Relaxed structures from a DFT study of these cases:
- a Ga vacancy with added H near the interface of amorphous SiO2 on β-Ga2O3(-201)
- a Ga vacancy near the interface of amorphous SiO2 on β-Ga2O3(-201)

They can include metastable forms and reference structures, such as a clean host or a free molecule. Learned potentials proposed many of the starting structures, and made any amorphous part.

A periodic cell (Ga59O156Si33, net moment 1 μB), relaxed in r2SCAN:
248
Lattice="10.5862 0 0 0.3246 10.5813 0 0 0 27.0751" pbc="T T T"
Ga 4.105 6.843 0.306
Ga 8.002 0.594 0.381
Ga 10.267 2.893 0.651
Ga 1.768 4.764 0.695
O 9.789 1.11 0.845
O 3.522 5.167 0.837
O 5.83 7.173 0.909
O 8.057 9.393 0.896
O 1.434 3.026 1.115
O 8.98 6.545 1.064
O 2.076 0.326 1.223
Ga 6.385 8.838 1.329
O 10.774 8.886 1.272
O 6.946 1.64 1.418
O 3.038 7.997 1.389
O 4.12 2.378 1.477
O 6.299 4.48 1.465
O 5.141 10.107 1.528
O 9.074 3.868 1.579
O 0.846 5.972 1.705
Ga 4.562 4.089 2.218
Ga 0.16 0.074 2.283
Ga 5.318 1.211 2.344
Ga 7.446 3.24 2.312
Ga 6.588 6.106 2.342
Ga 9.047 8.448 2.27
Ga 2.478 2.092 2.406
Ga 1.493 7.537 2.45
Ga 3.533 9.6 2.424
Ga 9.701 5.458 2.552
O 7.212 7.993 2.98
O 0.793 1.523 3.314
O 1.72 9.308 3.338
O 9.529 10.048 3.26
O 2.985 3.678 3.399
O 5.088 5.673 3.404
O 10.059 7.28 3.422
O 3.489 0.736 3.457
O 5.782 2.872 3.457
O 7.958 5.309 3.464
O 6.365 0.092 3.64
O 8.538 2.277 3.651
O 0.14 4.374 3.748
O 4.544 8.525 3.684
O 2.338 6.53 3.812
Ga 8.036 0.604 4.156
Ga 10.232 2.676 4.211
Ga 1.854 4.812 4.252
Ga 4.064 6.862 4.301
Ga 6.202 9.033 4.263
Ga 1.566 9.408 5.232
Ga 3.398 0.929 5.298
Ga 5.575 3.09 5.261
Ga 7.767 5.205 5.309
Ga 9.95 7.305 5.29
O 5.081 1.408 5.858
O 7.267 3.532 5.87
O 9.453 5.645 5.9
O 1.038 7.766 5.865
O 3.235 9.83 5.869
O 0.059 0.034 5.984
O 7.887 0.706 6.034
O 2.241 2.15 6.037
O 6.574 6.395 6.048
O 8.722 8.486 5.978
O 10.071 2.797 6.08
O 4.425 4.265 6.08
O 1.678 4.922 6.114
O 3.877 7.031 6.147
O 6.016 9.145 6.086
Ga 9.406 10.027 6.987
Ga 6.094 0.355 7.06
Ga 0.693 1.562 7.058
Ga 8.29 2.457 7.096
Ga 2.882 3.665 7.106
Ga 10.481 4.554 7.131
Ga 5.047 5.78 7.149
Ga 2.076 6.659 7.112
Ga 7.208 7.882 7.101
Ga 4.255 8.782 7.16
O 7.631 9.662 8.007
O 9.477 1.18 8.097
O 1.099 3.292 8.118
O 3.28 5.414 8.147
O 0.508 6.099 8.121
O 2.685 8.195 8.117
O 4.899 10.345 8.144
O 6.762 1.833 8.175
O 8.916 3.967 8.154
O 5.494 7.571 8.183
O 10.383 8.964 8.244
O 1.705 0.482 8.271
O 3.908 2.587 8.333
O 6.084 4.705 8.335
O 8.203 6.842 8.396
Ga 1.5 9.393 8.814
Ga 3.37 0.927 8.944
Ga 5.581 3.041 8.947
Ga 9.921 7.288 8.885
Ga 7.753 5.147 8.994
Ga 7.38 9.823 9.782
Ga 9.327 1.26 9.942
Ga 0.975 3.379 9.984
Ga 3.155 5.545 10.01
Ga 5.365 7.727 10.079
O 0.409 1.723 10.541
O 4.853 6.019 10.536
O 9.054 10.171 10.52
O 2.645 3.859 10.559
O 1.325 9.456 10.643
O 10.365 4.557 10.742
O 9.917 7.405 10.703
O 4.135 8.919 10.712
O 3.119 1.108 10.756
O 5.483 3.155 10.799
O 7.534 4.96 10.81
O 2.002 6.733 10.791
O 6.952 8.346 10.783
O 6.049 0.293 10.949
O 8.317 2.253 11.182
Ga 10.264 9.057 11.534
Ga 5.825 4.884 11.739
Ga 0.383 6.136 11.69
Ga 2.619 8.339 11.706
Ga 8.847 4.061 11.806
Ga 1.391 0.679 11.883
Ga 3.513 2.791 11.947
Ga 6.354 1.932 12.046
Ga 4.465 10.472 11.991
Ga 7.135 9.685 12.4
O 10.284 0.061 12.602
O 2.796 9.976 12.709
O 4.665 1.558 12.787
O 4.204 4.388 12.773
O 0.645 7.876 12.834
Ga 9.052 1.334 12.905
O 1.884 2.279 12.876
O 9.322 5.645 12.855
O 1.411 5.096 12.956
O 6.11 6.229 13.043
O 3.501 7.285 13.044
O 6.879 3.576 13.134
O 7.381 0.728 13.187
O 8.485 8.615 13.161
O 5.542 9.38 13.197
O 9.668 3.008 13.274
Ga 3.076 5.604 13.51
Ga 0.796 3.506 13.706
O 7.652 7.594 13.73
Ga 5.175 7.688 13.703
Si 8.658 6.272 14.17
Si 0.526 7.891 14.463
Si 6.937 3.816 14.766
O 7.841 5.172 15.022
O 9.748 7.146 14.998
O 0.833 9.375 14.971
O 1.628 6.869 15.052
O 0.719 4.192 15.411
O 4.948 7.293 15.435
O 7.609 2.511 15.464
O 5.492 3.996 15.5
O 9.255 0.426 15.593
O 3.137 5.173 15.604
Si 1.492 5.495 15.917
Si 0.463 10.464 16.097
O 1.154 1.146 16.292
Si 8.086 1.267 16.368
O 3.215 2.821 16.418
Si 4.163 4.123 16.389
Si 4.905 8.089 16.79
O 3.952 9.425 16.836
O 6.845 0.394 16.935
O 6.436 8.51 17.178
Si 2.112 2.021 17.293
O 0.953 5.914 17.359
O 0.471 9.595 17.451
O 8.903 1.761 17.669
O 4.458 4.619 17.909
O 4.261 7.195 17.999
Si 6.77 9.832 18.037
O 3.035 1.092 18.219
O 8.055 4.155 18.169
O 1.279 2.96 18.325
Si 3.824 10.147 18.296
Si 10.763 6.278 18.735
O 9.14 6.432 18.677
Si 8.428 2.737 18.842
Si 4.859 5.938 18.802
O 6.463 6.146 18.81
Si 0.998 9.226 18.934
O 5.37 10.148 18.856
O 8.017 9.568 19.046
Si 7.892 5.481 19.087
O 2.589 9.464 19.121
O 0.755 7.671 19.265
O 7.073 2.182 19.551
Si 0.602 3.461 19.721
O 0.532 5.075 19.739
O 9.691 2.852 19.841
O 10.583 10.111 19.87
O 4.286 5.913 20.316
Si 9.03 9.822 20.292
O 7.905 4.998 20.632
O 8.142 0.481 21.138
Si 6.96 1.564 21.057
O 1.379 3.067 21.06
O 5.518 0.873 21.304
O 9.109 8.567 21.317
O 3.331 10.283 21.721
Si 4.386 5.605 21.923
Si 7.302 4.375 22.007
O 3.548 2.307 22.124
O 7.329 2.758 22.074
O 5.737 4.745 22.143
Si 4.145 0.826 22.159
Si 2.34 3.342 22.324
O 3.03 4.803 22.329
O 0.896 8.789 22.54
Si 9.835 8.664 22.771
Si 2.172 9.784 22.812
O 4.509 6.889 22.909
O 8.268 4.938 23.164
O 1.191 0.594 23.278
O 9.297 10.017 23.503
O 9.324 7.358 23.585
O 4.527 0.552 23.707
O 1.496 3.095 23.715
O 3.065 9.203 24.023
Si 8.268 6.233 24.132
O 6.729 6.649 24.249
Si 0.944 1.722 24.387
Si 5.22 7.199 24.369
O 5.539 8.783 24.613
Si 4.407 9.906 24.643
O 9.952 1.609 24.752
Si 9.016 0.253 24.896
O 8.712 5.805 25.611
O 4.283 6.707 25.576
O 7.694 0.735 25.66
O 1.701 1.412 25.802
O 9.936 9.701 25.915
O 4.098 10.45 26.137
O 0.237 7.225 26.311
O 1.813 9.364 26.331
Si 2.272 0.156 26.67
O 10.712 4.634 26.714
Si 0.38 8.776 26.697
Si 9.787 6.039 26.77

A periodic cell (Ga59O156Si33, charge +1, net moment 2 μB), relaxed in r2SCAN:
248
Lattice="10.5862 0 0 0.3246 10.5813 0 0 0 27.0751" pbc="T T T"
Ga 4.124 6.841 0.303
Ga 8.019 0.593 0.373
Ga 10.292 2.894 0.629
Ga 1.784 4.772 0.687
O 9.803 1.115 0.849
O 3.543 5.165 0.858
O 5.847 7.171 0.912
O 8.075 9.397 0.906
O 1.46 3.031 1.114
O 8.991 6.538 1.065
O 2.095 0.337 1.224
Ga 6.403 8.837 1.316
O 10.789 8.883 1.273
O 6.958 1.638 1.418
O 3.061 7.998 1.386
O 4.151 2.389 1.51
O 6.316 4.483 1.476
O 5.164 10.113 1.527
O 9.102 3.862 1.578
O 0.868 5.976 1.703
Ga 4.581 4.138 2.247
Ga 0.173 0.073 2.275
Ga 7.472 3.238 2.293
Ga 6.624 6.116 2.341
Ga 9.066 8.449 2.271
Ga 5.362 1.184 2.373
Ga 2.462 2.089 2.419
Ga 1.51 7.544 2.441
Ga 3.55 9.598 2.408
Ga 9.724 5.462 2.545
O 7.232 7.992 2.982
O 0.801 1.524 3.317
O 1.746 9.317 3.33
O 9.552 10.048 3.264
O 3.519 0.756 3.445
O 3.012 3.673 3.397
O 5.12 5.686 3.418
O 10.081 7.284 3.42
O 5.774 2.865 3.452
O 7.983 5.31 3.463
O 6.39 0.088 3.656
O 8.541 2.283 3.652
O 0.166 4.38 3.74
O 4.563 8.539 3.684
O 2.366 6.534 3.801
Ga 8.066 0.6 4.161
Ga 10.238 2.689 4.198
Ga 1.876 4.822 4.243
Ga 4.082 6.879 4.303
Ga 6.228 9.024 4.267
Ga 1.587 9.416 5.224
Ga 3.424 0.932 5.294
Ga 5.595 3.089 5.266
Ga 7.788 5.217 5.307
Ga 9.976 7.315 5.288
O 5.104 1.408 5.863
O 7.284 3.542 5.865
O 9.474 5.655 5.897
O 1.068 7.772 5.858
O 3.257 9.837 5.865
O 0.076 0.044 5.967
O 7.906 0.711 6.034
O 2.266 2.155 6.027
O 8.745 8.493 5.979
O 10.093 2.819 6.067
O 4.453 4.27 6.082
O 1.715 4.935 6.104
O 6.598 6.402 6.058
O 6.034 9.143 6.091
O 3.903 7.04 6.152
Ga 0.708 1.571 7.037
Ga 9.431 10.036 6.986
Ga 6.12 0.354 7.063
Ga 8.313 2.468 7.085
Ga 2.905 3.675 7.093
Ga 10.504 4.564 7.117
Ga 2.104 6.67 7.113
Ga 7.235 7.891 7.109
Ga 5.075 5.786 7.151
Ga 4.28 8.787 7.158
O 7.648 9.665 8.01
O 9.511 1.209 8.065
O 1.136 3.312 8.097
O 0.539 6.101 8.107
O 2.712 8.207 8.126
O 4.916 10.348 8.147
O 6.788 1.838 8.175
O 8.937 3.975 8.157
O 3.323 5.426 8.156
O 5.516 7.576 8.203
O 10.419 8.962 8.223
O 1.715 0.491 8.259
O 3.929 2.597 8.329
O 6.104 4.718 8.357
O 8.227 6.849 8.402
Ga 1.518 9.403 8.814
Ga 3.38 0.938 8.91
Ga 5.606 3.043 8.941
Ga 9.953 7.289 8.871
Ga 7.779 5.157 9.005
Ga 7.437 9.844 9.794
Ga 9.354 1.322 9.909
Ga 1.029 3.423 9.953
Ga 3.231 5.541 10.017
Ga 5.415 7.732 10.093
O 9.13 10.225 10.412
O 0.445 1.774 10.495
O 2.704 3.858 10.56
O 4.911 6.038 10.612
O 3.135 1.08 10.738
O 10.404 4.573 10.717
O 9.974 7.41 10.68
O 1.363 9.47 10.658
O 5.512 3.159 10.795
O 7.571 4.986 10.836
O 2.045 6.71 10.77
O 6.996 8.36 10.796
O 4.154 8.902 10.754
O 6.06 0.279 10.955
O 8.326 2.271 11.17
Ga 10.232 9.09 11.535
Ga 0.413 6.143 11.684
Ga 2.591 8.297 11.689
Ga 1.418 0.747 11.817
Ga 8.907 4.045 11.78
Ga 5.886 4.857 11.763
Ga 4.571 10.5 11.908
Ga 6.399 1.919 12.022
Ga 3.558 2.84 11.976
Ga 7.206 9.585 12.451
O 10.37 0.14 12.57
O 2.854 10.003 12.656
O 4.693 1.578 12.766
O 4.262 4.449 12.787
O 0.719 7.864 12.803
Ga 9.073 1.314 12.947
O 1.929 2.296 12.867
O 1.444 5.076 12.942
O 9.374 5.59 12.863
O 8.859 8.939 12.889
O 6.846 3.607 13.133
O 6.19 6.479 13.066
O 3.453 7.299 13.083
O 7.393 0.724 13.177
O 5.573 9.426 13.218
O 9.684 2.994 13.262
O 7.361 7.212 13.529
Ga 3.076 5.597 13.555
Ga 0.805 3.499 13.701
Ga 5.027 7.828 13.804
Si 8.591 6.213 14.117
Si 0.436 7.906 14.415
Si 6.903 3.782 14.782
O 9.562 7.274 14.86
O 0.805 9.379 14.93
O 7.856 5.095 15.024
O 1.459 6.845 15.07
O 7.542 2.455 15.447
O 0.685 4.158 15.408
O 5.452 4.008 15.496
O 4.891 7.276 15.481
O 9.233 0.421 15.571
O 3.087 5.199 15.59
Si 1.423 5.473 15.928
Si 0.441 10.451 16.083
O 1.134 1.13 16.288
Si 8.059 1.238 16.369
O 3.16 2.842 16.389
Si 4.119 4.135 16.385
Si 4.869 8.076 16.846
O 3.923 9.414 16.845
O 6.831 0.354 16.939
O 6.406 8.484 17.198
Si 2.084 2.023 17.287
O 0.902 5.862 17.379
O 0.443 9.565 17.424
O 8.883 1.754 17.652
O 4.406 4.623 17.903
O 4.221 7.189 18.047
Si 6.746 9.81 18.055
O 3.042 1.109 18.191
O 8.043 4.142 18.174
O 1.254 2.952 18.326
Si 3.798 10.158 18.298
O 9.111 6.424 18.701
Si 8.415 2.72 18.841
Si 4.83 5.918 18.825
O 6.432 6.118 18.802
Si 10.731 6.261 18.759
Si 0.966 9.217 18.919
O 5.341 10.136 18.861
Si 7.864 5.464 19.097
O 2.55 9.493 19.112
O 7.985 9.54 19.064
O 0.746 7.659 19.251
O 7.064 2.156 19.547
Si 0.583 3.448 19.731
O 9.676 2.829 19.841
O 0.504 5.062 19.765
O 10.548 10.099 19.847
O 4.272 5.88 20.338
Si 9.007 9.801 20.301
O 7.868 4.982 20.639
O 8.12 0.458 21.15
Si 6.945 1.546 21.057
O 1.371 3.05 21.062
O 5.498 0.865 21.291
O 9.107 8.545 21.322
O 3.319 10.272 21.724
Si 4.372 5.584 21.948
Si 7.283 4.355 22.019
O 3.533 2.295 22.14
O 7.315 2.739 22.075
Si 4.135 0.816 22.16
O 5.718 4.722 22.177
Si 2.325 3.33 22.332
O 3.011 4.792 22.351
O 0.894 8.774 22.545
Si 9.834 8.642 22.775
Si 2.167 9.771 22.819
O 4.504 6.878 22.921
O 8.259 4.918 23.169
O 1.182 0.577 23.293
O 9.292 9.994 23.508
O 9.327 7.336 23.591
O 4.538 0.531 23.701
O 1.474 3.087 23.718
O 3.064 9.195 24.032
Si 8.266 6.214 24.132
O 6.731 6.642 24.258
Si 0.925 1.713 24.386
Si 5.22 7.185 24.376
O 5.531 8.767 24.647
Si 4.407 9.899 24.645
O 9.934 1.603 24.75
Si 9.006 0.242 24.891
O 8.712 5.785 25.613
O 4.284 6.677 25.582
O 7.684 0.721 25.662
O 1.675 1.414 25.812
O 9.939 9.707 25.926
O 4.095 10.468 26.134
O 0.237 7.223 26.309
O 1.82 9.358 26.341
Si 2.267 0.158 26.662
O 0.144 4.632 26.713
Si 0.382 8.773 26.693
Si 9.791 6.033 26.762

A periodic cell (Ga59O156Si33, charge -2, net moment 1 μB), relaxed in r2SCAN:
248
Lattice="10.5862 0 0 0.3246 10.5813 0 0 0 27.0751" pbc="T T T"
Ga 4.106 6.838 0.333
Ga 7.997 0.581 0.377
Ga 10.272 2.876 0.659
Ga 1.77 4.752 0.694
O 9.79 1.092 0.82
O 3.524 5.152 0.821
O 5.84 7.177 0.894
O 8.053 9.382 0.887
O 1.442 3.01 1.093
O 8.985 6.555 1.064
O 2.071 0.323 1.207
O 10.779 8.878 1.257
O 6.934 1.647 1.376
O 6.301 4.468 1.429
O 3.03 8.003 1.373
Ga 6.382 8.839 1.359
O 4.12 2.362 1.457
O 9.064 3.871 1.532
O 5.129 10.108 1.494
O 0.831 5.988 1.653
Ga 4.57 4.073 2.204
Ga 0.164 0.058 2.284
Ga 5.322 1.202 2.336
Ga 7.446 3.234 2.296
Ga 6.594 6.092 2.317
Ga 9.044 8.436 2.262
Ga 2.486 2.077 2.403
Ga 1.484 7.538 2.446
Ga 3.541 9.596 2.433
Ga 9.696 5.456 2.547
O 7.224 7.977 2.97
O 9.532 10.034 3.243
O 0.796 1.518 3.284
O 5.079 5.667 3.347
O 1.725 9.308 3.325
O 5.786 2.863 3.432
O 2.983 3.672 3.362
O 7.959 5.28 3.422
O 10.061 7.274 3.41
O 3.498 0.725 3.455
O 6.39 0.062 3.579
O 8.557 2.242 3.59
O 4.581 8.504 3.638
O 0.154 4.348 3.678
O 2.353 6.507 3.749
Ga 8.041 0.587 4.161
Ga 10.234 2.664 4.192
Ga 1.857 4.802 4.222
Ga 4.072 6.851 4.277
Ga 6.223 9.022 4.277
Ga 1.569 9.425 5.244
Ga 3.422 0.9 5.322
Ga 5.579 3.093 5.253
Ga 7.767 5.215 5.284
Ga 9.925 7.332 5.292
O 5.109 1.402 5.829
O 7.299 3.518 5.784
O 9.466 5.643 5.844
O 1.036 7.763 5.807
O 6.583 6.435 5.928
O 3.251 9.796 5.855
O 0.048 0.046 5.96
O 7.892 0.701 6.02
O 2.245 2.14 6.006
O 10.078 2.805 6.037
O 4.423 4.29 6.012
O 8.71 8.504 5.99
O 1.658 4.914 6.057
O 3.831 7.032 6.087
O 6.043 9.203 6.066
Ga 2.075 6.671 7.044
Ga 9.383 10.043 7.023
Ga 6.092 0.343 7.097
Ga 0.689 1.571 7.054
Ga 8.288 2.471 7.06
Ga 2.891 3.673 7.056
Ga 10.486 4.557 7.096
Ga 5.072 5.841 7.126
Ga 7.161 7.902 7.133
Ga 4.275 8.746 7.231
O 3.259 5.412 8.036
O 9.487 1.216 8.051
O 6.773 1.859 8.121
O 1.092 3.314 8.081
O 8.923 3.978 8.103
O 0.522 6.105 8.082
O 5.509 7.527 8.052
O 2.663 8.171 8.118
O 7.61 9.663 8.084
O 4.848 10.368 8.09
O 1.71 0.484 8.248
O 6.131 4.654 8.186
O 10.419 8.963 8.194
O 3.916 2.603 8.278
O 8.217 6.832 8.369
Ga 9.927 7.298 8.834
Ga 1.513 9.403 8.823
Ga 3.376 0.959 8.934
Ga 5.587 3.049 8.914
Ga 7.738 5.143 8.956
Ga 9.326 1.34 9.906
Ga 3.196 5.568 9.862
Ga 7.364 9.856 9.922
Ga 0.93 3.478 9.965
O 4.925 5.898 10.284
O 9.127 10.243 10.395
O 0.412 1.799 10.476
O 2.622 3.91 10.481
O 10.035 7.48 10.632
O 5.862 0.421 10.703
O 3.104 1.139 10.727
O 10.28 4.625 10.727
O 7.485 4.922 10.743
O 1.39 9.465 10.654
O 5.451 3.134 10.754
Ga 5.539 7.53 10.917
O 4.242 8.826 10.855
O 2.195 6.608 11.024
O 7.147 8.441 11.055
O 8.288 2.285 11.181
Ga 10.271 9.158 11.503
Ga 5.773 4.813 11.72
Ga 0.219 6.197 11.746
Ga 1.459 0.772 11.833
Ga 6.348 1.814 11.924
Ga 3.533 2.783 11.88
Ga 8.767 4.144 11.854
Ga 2.641 8.45 11.858
Ga 4.601 10.45 12
O 5.907 6.501 12.493
O 10.364 0.238 12.556
O 4.101 4.411 12.677
Ga 2.918 5.768 12.745
O 2.861 10.112 12.722
O 4.689 1.581 12.767
O 1.89 2.363 12.815
O 9.096 5.837 12.797
O 0.799 7.862 12.82
Ga 9.018 1.39 12.864
Ga 7.362 9.301 12.918
O 1.222 5.153 12.962
O 7.374 0.658 13.103
O 6.807 3.657 13.114
O 9.187 9.073 13.051
O 3.487 7.402 13.213
O 9.632 3.081 13.279
O 5.572 9.368 13.274
Ga 0.798 3.523 13.712
Ga 5.279 7.6 13.839
O 7.398 7.724 14.094
Si 8.456 6.492 14.167
Si 0.555 7.862 14.451
Si 6.866 3.889 14.755
O 9.741 7.169 14.918
O 7.768 5.234 14.98
O 0.845 9.37 14.962
O 1.62 6.855 15.129
O 7.527 2.541 15.428
O 0.921 4.113 15.425
O 5.436 4.096 15.523
O 4.964 7.125 15.537
O 9.262 0.485 15.577
Si 1.506 5.497 16.002
Si 0.484 10.501 16.034
O 1.172 1.199 16.191
Si 8.064 1.313 16.323
O 3.081 5.292 16.32
O 3.347 2.792 16.46
Si 4.198 4.168 16.565
O 6.868 0.375 16.902
Si 4.905 7.976 16.851
O 3.936 9.307 16.859
Si 2.137 2.039 17.217
O 6.427 8.473 17.214
O 0.577 5.882 17.273
O 0.514 9.712 17.446
O 8.851 1.859 17.624
Si 6.766 9.828 18.006
O 4.734 4.496 18.094
O 4.303 7.126 18.114
O 2.958 1.028 18.159
O 1.318 2.976 18.281
O 8.029 4.243 18.267
Si 3.812 10.112 18.268
Si 10.703 6.295 18.737
Si 8.425 2.789 18.843
O 5.366 10.186 18.813
Si 4.908 5.886 18.93
O 9.101 6.507 18.919
Si 1.016 9.244 18.903
O 8.009 9.582 19.036
O 6.479 6.238 19.093
O 0.783 7.679 19.183
O 2.605 9.442 19.152
Si 7.885 5.514 19.263
O 7.102 2.196 19.588
Si 0.638 3.482 19.666
O 0.58 5.097 19.719
O 9.727 2.868 19.799
O 10.583 10.082 19.874
Si 9.029 9.796 20.276
O 4.242 5.846 20.411
O 7.931 4.923 20.771
O 1.408 3.078 21.015
O 8.138 0.442 21.148
Si 6.962 1.529 21.064
O 5.506 0.85 21.277
O 9.105 8.534 21.3
O 3.323 10.247 21.717
Si 4.374 5.553 22.001
Si 4.139 0.792 22.141
O 3.525 2.267 22.133
O 7.3 2.678 22.147
Si 7.284 4.295 22.112
O 5.721 4.686 22.239
Si 2.319 3.31 22.319
O 3.021 4.759 22.43
O 0.892 8.74 22.541
Si 9.826 8.607 22.754
Si 2.167 9.741 22.805
O 4.509 6.86 22.954
O 1.176 0.544 23.272
O 8.238 4.833 23.292
O 9.328 7.28 23.546
O 9.271 9.944 23.501
O 4.544 0.51 23.681
O 1.436 3.05 23.68
O 3.071 9.171 24.014
Si 8.27 6.193 24.166
O 6.742 6.651 24.257
Si 0.905 1.68 24.367
Si 5.228 7.182 24.402
O 5.536 8.768 24.646
Si 4.403 9.89 24.638
O 9.912 1.56 24.71
Si 8.988 0.201 24.884
O 7.671 0.685 25.648
O 4.29 6.684 25.6
O 8.712 5.823 25.652
O 1.663 1.402 25.785
O 9.932 9.671 25.904
O 4.082 10.476 26.11
O 0.255 7.216 26.294
O 1.813 9.363 26.308
Si 2.259 0.159 26.661
O 10.727 4.624 26.694
Si 0.388 8.763 26.69
Si 9.816 6.034 26.792
